Computed values

Task: estimate the PBE+D3(BJ) result for ScSbTe3 (space group R3m, No. 160).
Answer: cell volume per atom 29.8 Å3/atom

Q: What does PET-OMat-S (machine-learned potential) give for nickel monosilicide (space group Pmmn, No. 59) (-0.75% uniaxial deformation along [100])?
A: The elastic strain energy is 0.153 meV/atom and the longitudinal stress in uniaxial tension (+) or compression (−) is -0.713 GPa.

Q: What does r2SCAN+rVV10 give for Ge2BiSbTe5 (space group R3m, No. 160) (remark: doubtful: it includes the strain energy of another functional's geometry)?
A: The formation enthalpy is -0.11 eV per atom.

Task: estimate the r2SCAN result for CaCdAsBr (space group Pmm2, No. 25) (under 1 GPa).
Answer: theoretical E_g (direct) 1.856 eV

Q: What does PW91 give for ordered CdSe0.5Te0.5 (space group R3m, No. 160) (under 3 GPa)?
A: The theoretical E_g (direct) is 0.294 eV.

Q: What does PBE give for cubic LAO (+1% equibiaxial strain in (001))?
A: The lowest zone-center optical phonon frequency (negative if imaginary) is 127.2 cm^-1.

Q: What does PET-OMat-S+D3(BJ) (machine-learned potential) give for Zn4SSe2Te (space group Pm)?
A: The lowest zone-center optical phonon frequency (negative if imaginary) is 39.48 cm^-1.

Task: estimate the r2SCAN result for Na2CrP2O8 (space group Pba2, No. 32).
Answer: largest local magnetic moment (spin contribution) 2.040 μB